Computed values

According to r2SCAN, KEu(SO₄)₂·H₂O (P2₁/c, No. 14) has an effective density of valence states at 300 K of 4.6e+20 per cm³, a distance to the next valence band of its spin of 0.00 eV and a distance to the valence top of the other spin of 0.14 eV.
At the r2SCAN level, Na₂HgHF₆ (Pnnm, No. 58) shows an effective density of valence states at 300 K of 6.6e+20 per cm³, a distance to the next valence band of its spin of 0.00 eV and a distance to the valence top of the other spin of 0.90 eV.
At the r2SCAN+U level, TiCr₇O₁₂ (P1, No. 1) shows an effective density of valence states at 300 K of 1.1e+21 per cm³, a distance to the next valence band of its spin of 1.75 eV and a distance to the valence top of the other spin of 1.72 eV.
At the r2SCAN+U+rVV10 level, Al₃NiNaCl₁₂ (P2₁/c, No. 14) shows an effective density of valence states at 300 K of 5e+20 per cm³, a distance to the next valence band of its spin of 0.00 eV and a distance to the valence top of the other spin of 0.16 eV.
At the r2SCAN+U level, Gd3Fe4CmO12 (Pm) shows an effective density of valence states at 300 K of 2.8e+20 per cm³, a distance to the next valence band of its spin of 0.01 eV and a distance to the valence top of the other spin of 0.13 eV.
According to r2SCAN, Sc₇PtCl₁₂ (R-3, No. 148) has an effective density of valence states at 300 K of 3.7e+20 per cm³, a distance to the next valence band of its spin of 0.25 eV and a distance to the valence top of the other spin of 0.31 eV.
According to r2SCAN+U, FeAlO3 (Pna21) has an effective density of valence states at 300 K of 7.3e+19 per cm³, a distance to the next valence band of its spin of 0.08 eV and a distance to the valence top of the other spin of 0.29 eV.
According to r2SCAN, EuCO₃F (C2, No. 5) has an effective density of valence states at 300 K of 7.7e+20 per cm³, a distance to the next valence band of its spin of 0.04 eV and a distance to the valence top of the other spin of 0.24 eV.
At the r2SCAN+U level, CrFeNiO₄ (P2₁, No. 4) shows an effective density of valence states at 300 K of 2.1e+20 per cm³, a distance to the next valence band of its spin of 0.00 eV and a distance to the valence top of the other spin of 0.11 eV.
At the r2SCAN level, PuLiO₃ (Pnma, No. 62) shows an effective density of valence states at 300 K of 5.4e+19 per cm³, a distance to the next valence band of its spin of 0.11 eV and a distance to the valence top of the other spin of 1.40 eV.
At the r2SCAN+U level, Mg2CrWO6 (P21/c) shows an effective density of valence states at 300 K of 4.5e+19 per cm³, a distance to the next valence band of its spin of 0.10 eV and a distance to the valence top of the other spin of 2.41 eV.
According to r2SCAN+U, V₂Lu₂O₇ (P1, No. 1) has an effective density of valence states at 300 K of 8.5e+19 per cm³, a distance to the next valence band of its spin of 0.02 eV and a distance to the valence top of the other spin of 2.58 eV.